Simulation summary

We ran DFT-r2SCAN on CrFeBAs (No. 31) (at the lattice parameters of CrFeBP) and found that its density of states N(E) averaged over approximately E_F ± 0.2 eV is 0.466 states/eV per atom, its spin polarization near the Fermi level is 14.36 % and its maximum local spin moment is 1.596 μ_B.
When VW2Si6 (No. 12) is calculated with DFT-PBEsol, the density of states N(E) averaged over approximately E_F ± 0.2 eV is 0.307 states/eV per atom.
When AuCuSn2 (No. 164) (+3% (10-10) biaxial strain) is calculated with DFT-PBEsol, the density of states N(E) averaged over approximately E_F ± 0.2 eV is 0.338 states/eV per atom, the mean Fermi velocity ⟨v_F⟩ is 10.92 10⁵ m/s, the E_strained − E_unstrained is 12.27 meV/atom and the average in-plane stress (σ_xx + σ_yy)/2 (tensile > 0) is 3.378 GPa.
When Rh3Co2Al5 (No. 12) is calculated with DFT-PBE, the density of states N(E) averaged over approximately E_F ± 0.2 eV is 0.365 states/eV per atom.
We ran r2SCAN+rVV10 on 3R-TaS2 (R3m) and found that its density of states N(E) averaged over approximately E_F ± 0.2 eV is 0.715 states/eV per atom and its mean Fermi velocity ⟨v_F⟩ is 2.792 10⁵ m/s.
When a sheet of Mn2VSbTe5 (+3% biaxial strain in its plane) is calculated with DFT-PBEsol, the density of states N(E) averaged over approximately E_F ± 0.2 eV is 0.538 states/eV per atom, the spin polarization near the Fermi level is 51.97 %, the maximum local spin moment is 4.120 μ_B, the E_strained − E_unstrained is 8.133 meV/atom and the avg. in-plane σ_2D (tension > 0) is 3.049 N/m.
When TiAl (titanium monoaluminide) (No. 166) is calculated with DFT-PBE, the density of states N(E) averaged over approximately E_F ± 0.2 eV is 1.109 states/eV per atom, the mean Fermi velocity ⟨v_F⟩ is 2.803 10⁵ m/s and the relative total energy (P-6m2 phase taken as zero) is 60.41 meV/atom.
We ran DFT-PBEsol on Mn3Si (trimanganese silicide) (No. 221) and found that its density of states N(E) averaged over approximately E_F ± 0.2 eV is 1.010 states/eV per atom, its mean Fermi velocity ⟨v_F⟩ is 1.993 10⁵ m/s, its spin polarization near the Fermi level is 63.86 %, its Voigt–Reuss–Hill shear modulus is 75.82 GPa, its VRH Young's modulus is 205.4 GPa and its elastic tensor component C11 is 265.7 GPa.
When BaAl2 (P4/nmm) is calculated with DFT-r2SCAN, the density of states N(E) averaged over approximately E_F ± 0.2 eV is 0.250 states/eV per atom.
We ran DFT-r2SCAN on VSi2 (vanadium disilicide) (No. 181) (at the lattice parameters of NbSi2) and found that its density of states N(E) averaged over approximately E_F ± 0.2 eV is 0.566 states/eV per atom.
When alpha-tungsten diphosphide (-0.5% (010) biaxial strain) is calculated with DFT-PBE, the density of states N(E) averaged over approximately E_F ± 0.2 eV is 0.266 states/eV per atom.
When ZrNb2N3 (P-3m1) is calculated with optB88-vdW, the density of states N(E) averaged over approximately E_F ± 0.2 eV is 0.452 states/eV per atom.
We ran DFT-r2SCAN on PtCu6 (No. 166) ((0001) plane strained biaxially by -3%, remaining dimensions unchanged) and found that its density of states N(E) averaged over approximately E_F ± 0.2 eV is 0.299 states/eV per atom, its E_strained − E_unstrained is 33.65 meV/atom and its average in-plane stress (σ_xx + σ_yy)/2 (tensile > 0) is -15.64 GPa.
We ran DFT-PBE on HfTi2IrSi4 (No. 6) (+3% (001) biaxial strain) and found that its density of states N(E) averaged over approximately E_F ± 0.2 eV is 0.511 states/eV per atom.
We ran DFT-PBEsol on ZrTi2N3 (No. 71) and found that its density of states N(E) averaged over approximately E_F ± 0.2 eV is 0.408 states/eV per atom.
When InNi2Sb (No. 187) is calculated with DFT-r2SCAN, the density of states N(E) averaged over approximately E_F ± 0.2 eV is 0.540 states/eV per atom and the mean Fermi velocity ⟨v_F⟩ is 6.323 10⁵ m/s.
When Pd2Ni2GeSi3 (Pm) (+1% biaxial strain in the (001) plane) is calculated with DFT-PBEsol, the density of states N(E) averaged over approximately E_F ± 0.2 eV is 0.288 states/eV per atom, the E_strained − E_unstrained is 1.646 meV/atom and the average in-plane stress (σ_xx + σ_yy)/2 (tensile > 0) is 2.066 GPa.
When 1T-titanium(IV) selenide (-2.4% (0001) biaxial strain) is calculated with DFT (LDA), the density of states N(E) averaged over approximately E_F ± 0.2 eV is 0.329 states/eV per atom, the mean Fermi velocity ⟨v_F⟩ is 4.826 10⁵ m/s, the E_strained − E_unstrained is 11.10 meV/atom and the average in-plane stress (σ_xx + σ_yy)/2 (tensile > 0) is -3.776 GPa.
We ran DFT-PBEsol on PdCo3Si2 (P-3m1) (at 3 GPa) and found that its density of states N(E) averaged over approximately E_F ± 0.2 eV is 0.681 states/eV per atom, its spin polarization near the Fermi level is -15.88 % and its maximum local spin moment is 0.507 μ_B.
We ran revPBE on Bi (P4/nmm) (at 1.5 GPa) and found that its density of states N(E) averaged over approximately E_F ± 0.2 eV is 0.575 states/eV per atom and its mean Fermi velocity ⟨v_F⟩ is 13.26 10⁵ m/s.
We ran DFT-PBEsol on a sheet of InGaSTe2 and found that its density of states N(E) averaged over approximately E_F ± 0.2 eV is 0.362 states/eV per atom.
When a 2D sheet of NbSe2 (niobium(IV) selenide) (+1.2% in-plane biaxial strain) is calculated with GFN1-xTB (tight binding), the density of states N(E) averaged over approximately E_F ± 0.2 eV is 1.594 states/eV per atom, the E_strained − E_unstrained is 1.335 meV/atom and the avg. in-plane σ_2D (tension > 0) is 0.639 N/m.
When LaGe2 (lanthanum digermanide) (No. 139) is calculated with DFT-r2SCAN, the density of states N(E) averaged over approximately E_F ± 0.2 eV is 0.400 states/eV per atom and the mean Fermi velocity ⟨v_F⟩ is 7.366 10⁵ m/s.
We ran optB88-vdW on a 2D sheet of CrTaSe4 (uniaxial ε = +0.8% along the shortest lattice translation) and found that its density of states N(E) averaged over approximately E_F ± 0.2 eV is 0.353 states/eV per atom, its spin polarization near the Fermi level is 8.31 % and its maximum local spin moment is 2.539 μ_B.